DFT results

## cubic PtAl₂ (platinum dialuminide) in Fm-3m, cubic, Cl interstitial defect (Clᵢ), energetically preferred kick-out site, Cl on the Pt site with the Pt atom pushed off-lattice, Cl coordinated by 8 Al
r2SCAN results
vibrational energy ħω of Cl in the fixed host (lowest of three modes): 13 meV
vibrational energy ħω of Cl in the fixed host (middle of three modes): 13 meV
vibrational energy ħω of Cl in the fixed host (highest of three modes): 22 meV

## NbC in Fm-3m, interstitial Cl, another low site, Cl takes a site of C and pushes that atom out, Cl next to 6 Nb and 13 C, host C displaced off the lattice sites, 0.10 Å from the nearest ideal C site
r2SCAN results
vibrational energy ħω of Cl in the fixed host (lowest of three modes): 36 meV
vibrational energy ħω of Cl in the fixed host (middle of three modes): 38 meV
vibrational energy ħω of Cl in the fixed host (highest of three modes): 38 meV